| Formula | Space group | System | Functional | Result |
|---|---|---|---|---|
| MoP2 | C2/m | - | DFT (r2SCAN) | density of states within about 0.2 eV of the Fermi energy 0.221 states/eV per atom; total energy with respect to the Cmc21 structure 35.26 meV atom⁻¹ |
| TiCo | Pm-3m | -2% biaxial strain in the (110) plane | LDA (VWN) | density of states within about 0.2 eV of the Fermi energy 1.326 states/eV per atom; avg. Fermi velocity vF 3.296 10⁵ m/s; largest local magnetic moment (spin contribution) 0.000 Bohr magnetons |
| Rh4NiMn5 | P3m1 | - | hybrid DFT (HSE06) | density of states within about 0.2 eV of the Fermi energy 0.497 states/eV per atom; DOS spin polarization near EF -9.51 %; largest local magnetic moment (spin contribution) 4.245 Bohr magnetons |
| HfVS2Se2 | P-3m1 | - | rVV10+SOC | density of states within about 0.2 eV of the Fermi energy 0.328 states/eV per atom; largest local magnetic moment (spin contribution) 1.189 Bohr magnetons; magnitude of the largest atomic orbital magnetic moment 0.015 Bohr magnetons |
| MoCoSi | P4/nmm | - | DFT (PBEsol) | density of states within about 0.2 eV of the Fermi energy 0.678 states/eV per atom; shear modulus (VRH average) 123.5 GPa; Young's modulus E in the Hill approximation 319.3 GPa; total energy with respect to the Pnma structure 83.74 meV atom⁻¹; VRH Poisson's ratio 0.292; aggregate compressional wave velocity VP 7.182 km/s |
| 1T-niobium disulfide | - | - | r²SCAN+rVV10 | density of states within about 0.2 eV of the Fermi energy 0.593 states/eV per atom; avg. Fermi velocity vF 4.576 10⁵ m/s |
| silver | Fm-3m | - | MS-PBEl | density of states within about 0.2 eV of the Fermi energy 0.263 states/eV per atom; avg. Fermi velocity vF 14.34 10⁵ m/s |
| Sb2CuTe4 | P3m1 | - | r²SCAN+rVV10 | density of states within about 0.2 eV of the Fermi energy 0.436 states/eV per atom |